DFT results

- AlCsF4 in P4/mmm: DFT (PBEsol) εs 7
- CuRh in I41/amd: SevenNet-l3i5 (machine-learned potential) single-crystal elastic constant C11 201.3 GPa, single-crystal elastic constant C12 223.4 GPa, single-crystal elastic constant C13 163.6 GPa, single-crystal elastic constant C33 215.3 GPa, single-crystal elastic constant C44 44.94 GPa
- Ca2AuN in R-3m: DFT (r2SCAN) ΔHf -0.9 eV/atom
- Co2Ni2GeTi in P4mm: MACE-MPA-0 (machine-learned potential) (remark: doubtful: it relaxed to a cell whose proportions differ from the given one's by over 8%; without LO-TO splitting) maximum zone-center phonon frequency (no LO-TO splitting) 269 cm^-1
- Al7P2As3Sb2 in R3m, +1.5% isotropic strain within the (10-10) plane: hybrid DFT (HSE06) calculated smallest direct gap 1.087 eV, ΔE vs. the undeformed cell 4.899 meV/atom, avg. in-plane stress (+ = tension) 2.154 GPa
- Au2BaP4 in I4/mmm: vdW-DF-cx ΔHf -0.4 eV/atom
- AlZnSc2 in P4/mmm, +3% isotropic strain within the (110) plane: DFT (PBEsol) average volume per atom 19 Å3/atom
- ZnYScAl in F-43m: hybrid DFT (HSE06) wavenumber of the lowest-lying optical phonon at the Brillouin zone centre (negative if imaginary) 143.5 cm^-1
- MoNb2O8 in Cm: DFT (r2SCAN) hole effective mass (harmonic mean over directions) 2.031 m₀, highest phonon frequency at q = 0 for the cell used in the calculation 955.8 cm^-1
- Au2ZnSiTe4 in I-4: DFT (r2SCAN) average volume per atom 29 Å3/atom
- ZnAgCuGeS4 in I-4: DFT (PBEsol) CBM effective mass 0.09 m₀
- CaSrBa2 in P4mm: PET-MAD-S 1.6 (machine-learned potential) average volume per atom 56 Å3/atom
- In4B2As3Sb3 in P3m1: DFT (r2SCAN) average volume per atom 27 Å3/atom
- CsLiCdSe2 in I-4m2: hybrid DFT (HSE06) average volume per atom 29 Å3/atom
- Al2AgLiS4 in I-4: DFT (PBEsol) average volume per atom 20 Å3/atom
- CaPdZnGa in R3m: DFT (r2SCAN) bulk resistivity × MFP, basal plane 9.633 10⁻¹⁶ Ω m², ρ0 × λ (∥ c) 25.82 10⁻¹⁶ Ω m²
- V3Ta3N4 in P4mm: DFT (r2SCAN) ab-plane electron-phonon resistivity at 300 K 21.68 micro-ohm cm, ρc (phonon-limited, 300 K) 67.12 micro-ohm cm, total EPC strength λ 0.450, electron mean free path λ (300 K) 5.034 nm
- Ga5N3As2 in R3m, +2% isotropic strain within the (10-10) plane: PBEsol0 average volume per atom 15 Å3/atom
- 1T-SiTe2: BEEF-vdW wavenumber of the lowest-lying optical phonon at the Brillouin zone centre (negative if imaginary) 79.04 cm^-1
- Sb in I4/mmm: DFT (PBEsol) (remark: doubtful: it relaxed to a cell whose proportions differ from the given one's by over 8%) density of states within about 0.2 eV of the Fermi energy 0.669 states/eV per atom, average electron speed at the Fermi level 14.04 10⁵ m/s
- HgCd2MgS4 in P3m1: DFT (PBEsol) (remark: doubtful) εs 11
- Ca3Sb2S4Te2 in R-3m, +0.75% isotropic strain within the (0001) plane: rVV10 (remark: without LO-TO splitting) maximum zone-center phonon frequency (no LO-TO splitting) 295 cm^-1
- CoNi3S4 in P-43m: optB88-vdW ΔHf -0.5 eV/atom
- AlHg2CuS4 in I-4: DFT (PBEsol) wavenumber of the lowest-lying optical phonon at the Brillouin zone centre (negative if imaginary) 37.05 cm^-1